low-density a-InGaZnO4 (ρ = 4.75 g/cm³), O atom (bonded to 1 In, 1 Ga and 1 Zn at 1.82 to 2.08 Å), defect-free, quenched sample 4
functional: r2SCAN with semicore states
remark: such values missed their lab check; a learned potential made the glass
¹⁷O quadrupolar coupling constant C_Q: 3.67 MHz